[r2SCAN] CaF4Sb2Se2 (I4/mmm), (114) slab (remark: perhaps lowered by a distortion): surface energy σ = 0.2 J m⁻²
[r2SCAN] calcium zinc hafnium oxide Ca23ZnHf4O32 (Amm2), (011) slab: surface energy σ = 0.8 J m⁻²